Computed values

gaseous ScCl3(OH2), name: aquatrichloroscandium by ωB97X-D3(BJ) → shortest Sc-Cl distance (center to ligand) 2.282 Å, longest Sc-Cl distance (center to ligand) 2.298 Å, Sc-O distance 2.184 Å, smallest Cl-Sc-Cl angle 117 degrees, largest Cl-Sc-Cl angle 119 degrees, smallest Cl-Sc-O angle 94 degrees
gaseous ScCl3(SMe2)⁺, doublet, cation of: trichloro(dimethyl sulfide)scandium by ωB97X-D3(BJ) → shortest Sc-Cl distance (center to ligand) 2.246 Å, longest Sc-Cl distance (center to ligand) 2.352 Å, Sc-S distance 2.813 Å, smallest Cl-Sc-Cl angle 113 degrees, largest Cl-Sc-Cl angle 122 degrees, smallest Cl-Sc-S angle 64 degrees
gaseous ScCl3(C2H4)⁺, doublet, rearranged, cation of: trichloro(ethylene)scandium by ωB97X-D3(BJ) → shortest Sc-Cl distance 2.225 Å, shortest Sc-C distance 2.555 Å
gaseous ScCl3(CO)⁺, doublet, cation of: carbonyltrichloroscandium by ωB97X-D3(BJ) → shortest Sc-Cl distance (center to ligand) 2.204 Å, longest Sc-Cl distance (center to ligand) 2.354 Å, Sc-C distance 2.475 Å, smallest C-Sc-Cl angle 105 degrees, largest C-Sc-Cl angle 114 degrees, smallest Cl-Sc-Cl angle 68 degrees